Y3Ni2Ga7 in Cmmm | r2SCAN meta-GGA | ħω_p: 4.3 eV | rms electron speed at E_F: 0.53 ×10⁶ m/s | ħω_ln: 13 meV | Allen–Dynes root-mean-square phonon frequency ω_2: 16 meV | Eliashberg function moment 2∫ω α²F(ω) dω: 120 meV² | median phonon energy weighted by α²F(ω)/ω: 12 meV
TiTaN in P3m1 | r2SCAN meta-GGA | ħω_p: 3.4 eV | rms electron speed at E_F: 0.47 ×10⁶ m/s | spin-summed density of states at the Fermi energy: 0.25 per eV per atom | total e–ph coupling constant: 0.21 | electron–phonon transport coupling constant λ_tr: 0.22 | λ_tr-weighted median phonon energy: 29 meV
Pt5HgP in P4/mmm | PBEsol + SOC | ħω_p,a: 3.9 eV | ω_p (E ∥ c): 3.5 eV
Sc3Sb2Te in P63/mmc | r2SCAN meta-GGA | ħω_p,a: 3.3 eV | ω_p (E ∥ c): 1.1 eV
Nb2CS MAX phase | r2SCAN meta-GGA | ħω_p: 4.9 eV | rms electron speed at E_F: 0.53 ×10⁶ m/s | ħω_ln: 20 meV | Allen–Dynes root-mean-square phonon frequency ω_2: 28 meV | Eliashberg function moment 2∫ω α²F(ω) dω: 710 meV² | median phonon energy weighted by α²F(ω)/ω: 17 meV
Sc3As2Te in I4/mmm | PBEsol + SOC | ħω_p,a: 4.0 eV | ω_p (E ∥ c): 3.8 eV
SmCuSn in P63mc | r2SCAN meta-GGA | ħω_p: 1.8 eV | rms electron speed at E_F: 0.47 ×10⁶ m/s | spin-summed density of states at the Fermi energy: 0.13 per eV per atom | total e–ph coupling constant: 0.09 | electron–phonon transport coupling constant λ_tr: 0.10 | λ_tr-weighted median phonon energy: 14 meV
Ca2Ir2Cu in Immm | PBEsol + SOC | ħω_p,a: 2.7 eV | ω_p (E ∥ b): 6.3 eV | ω_p (E ∥ c): 1.9 eV